[r²SCAN on HSE06 geometries] h-boron nitride (space group P6₃/mmc), (Si_{B}–Hᵢ) defect complex, at the measured lattice, charge +1, spin 1/2, about Cs symmetry, nucleus: N with 2 B at 1.43 to 1.44 Å and 1 Si at 1.69 Å, 1.69 Å from the atom with the most spin, mean of 2 alike (remark: this charge is never the stable one): ¹⁴N nuclear quadrupole coupling constant = -1.37 MHz, site spin magnetisation (Voronoi-cell integration) = 0.053 electrons